Simulation summary

Compound  System  Method  Remark  Result
atomic Cl adsorbed on hydroxylated monoclinic ZrO2(001) (bridging OH: 7.5 nm⁻²)  adsorbate density 0.93 nm^-2  HSE06-D3//r²SCAN+rVV10  not checked against measurements  Ead (negative values indicate attraction to the surface) -1.18 eV; E(adsorbate/surface) − E(surface) − ½E(Cl2) 0.14 eV
AlCl3 adsorbed on the hydroxylated α-Al2O3 (0001) surface (15.3 bridging OH nm⁻²)  associative (non-dissociative) adsorption at 0.73 nm⁻²  r²SCAN+rVV10  not checked against measurements; counts from the monomer, though the vapour can be largely dimers  Ead (negative values indicate attraction to the surface) -2.57 eV
TaCl5 on CH3-terminated Si(111), all top-layer Si dangling bonds capped by CH3  associative (non-dissociative) adsorption at 0.87 nm⁻²  rev-vdW-DF2//r²SCAN+rVV10  not checked against measurements; the gap nearly closes, so it's sensitive to the cell and method  Ead (negative values indicate attraction to the surface) -0.35 eV
CF4 on α-cristobalite SiO2(101) with 2.4 trimethylsiloxy and 2.4 OH groups per nm²  associative (non-dissociative) adsorption at 0.61 nm⁻²  rev-vdW-DF2//r²SCAN+rVV10  not checked against measurements; one of several forms of this termination  Ead (negative values indicate attraction to the surface) -0.20 eV
dmbd adsorbed on Ru(0001)  dmbd: 2,3-dimethylbutadiene  optB88-vdW//rev-vdW-DF2  the same calculation in rev-vdW-DF2 missed its lab check  adsorption energy, with more negative values meaning stronger binding -2.28 eV; formation energy w.r.t. CH4(g) + H2(g) 3.46 eV
H2S adsorbed on β-Si3N4(0001) with 6.0 F and 6.0 NH per nm²  coverage 0.67 per nm², intact  RPA@PBEsol//r²SCAN+rVV10  not checked against measurements  Ead (negative values indicate attraction to the surface) -0.21 eV
MeOH adsorbed on hydroxylated anatase TiO2(001), with 4.7 terminal OH per nm²  coverage 0.78 per nm², intact  ωB97M-V//r²SCAN+rVV10  not checked against measurements; the real surface's reconstruction is left out  Ead (negative values indicate attraction to the surface) -0.74 eV
pyrrole adsorbed on bare monoclinic WO3(001)  associative (non-dissociative) adsorption at 0.92 nm⁻²  HSE06-D3//r²SCAN+rVV10  -  Ead (negative values indicate attraction to the surface) -0.92 eV
Al(iBu)3 adsorbed on bare Cu(111)  associative (non-dissociative) adsorption at 0.67 nm⁻²  rev-vdW-DF2  the same calculation in r2SCAN+rVV10 missed its lab check  Ead (negative values indicate attraction to the surface) -1.40 eV
MoOCl4 on am-HfO2 with a surface OH concentration of 6.7×10¹⁴ cm⁻²  associative (non-dissociative) adsorption at 0.84 nm⁻²  HSE06-D3//r²SCAN+rVV10  not checked against measurements; one small patch, and a learned potential made the glass; at best metastable, as a reacted form is lower in r2SCAN+rVV10; a bond of the surface opens  Ead (negative values indicate attraction to the surface) -2.27 eV
CH2CHCHCO_ads on iridium (211)  -  RPBE//rev-vdW-DF2  the same calculation in rev-vdW-DF2 missed its lab check  adsorption energy, with more negative values meaning stronger binding -2.43 eV; formation energy taking CH4(g), H2O(g) and H2(g) as reference states 4.29 eV
SiCl2 adsorbed on Mo(110) precovered with 14.3 Si per nm²  1.12 nm² cell  optB88-vdW//rev-vdW-DF2  the same calculation in rev-vdW-DF2 missed its lab check on clean surfaces; the surface itself rearranges; the layer rearranges into a higher form than its reference, and a lower one may exist  adsorption energy, with more negative values meaning stronger binding -1.93 eV; change in adsorbate binding energy from the clean surface (positive = weakened, negative = strengthened) 1.05 eV